[the study of adsorption in the RPA (on RPBE's orbitals and r²SCAN's structures)] NaPd3O4 [Pm-3n], (100) surface, sites: 1: E_ads(H) from the RPA = -2.17 eV
[RPA, on RPBE's structures] cubic Co7Mn(111) surface [Fm-3m], sites: 1: E_ads(H) from the RPA = -0.30 eV, E_ads(N) from the RPA = 0.49 eV, adsorption energy difference (H minus N) in the random phase approximation = -0.79 eV
[RPA, on RPBE's structures] ZrAl3-type Pd3Tl [I4/mmm], (112) surface: E_ads(H) from the RPA = -0.48 eV
[RPA, on RPBE's structures] RhZn [Pm-3m], (110) surface, sites: 2: E_ads(H) from the RPA = -0.62 eV, RPA adsorption energy of CO = -1.62 eV, E_ads(H) − E_ads(CO) (RPA) = 1.01 eV
[RPA, on RPBE's structures] hexagonal Al3Cu2Tb(0001) surface [P6/mmm], sites: 1: E_ads(H) from the RPA = -0.60 eV
[RPA, on RPBE's structures] Sc3Ni4Ge4 [Immm], (001) surface: E_ads(H) from the RPA = -0.77 eV
[RPA, on RPBE's structures] InZr3N2 [P63/mmc], (0001) surface, sites: 1: E_ads(H) from the RPA = -1.36 eV
[RPA, on RPBE's structures] cubic Na2O(111) surface [Fm-3m], sites: 1 (remark: relaxed again to a volume 10% larger than its try's): E_ads(H) from the RPA = -0.07 eV